Calculated properties

DFT (r2SCAN) run on MgPd2Ga [Fm-3m], (110) surface, 8.7 Å film finished: mean distance to the nearest neighbour = 2.615 Å, distance between the film's outermost nuclei = 6.947 Å, shortest distance between two atoms = 2.571 Å
DFT (PBEsol) run on ScAgSn [P63mc] finished: density of states within about 0.4 eV of the Fermi level = 0.312 states/eV per atom
hybrid DFT (HSE06) run on AgInBi [Immm], (001) surface, 5.9 Å film finished: calculated band gap = 0.0 eV
DFT (r2SCAN) run on Ag3CuAl2 intermetallic [P3m1], zinc-on-aluminum substitution (Zn_Al) (site 2 of 2), substitution level 1/8 finished: substitution energy = -0.1 eV